Computed values

PBEsol on HSE06 geometries run on Si-I, Bi_Si-S_Si, charge 0, spin 1/2, about Cs symmetry (remark: probably depends on the cell's size) finished: N↑ − N↓ summed over all Bi atoms = 0.01 electrons, N↑ − N↓ summed over all S atoms = 0.03 electrons, N↑ − N↓ summed over all Si atoms = 0.96 electrons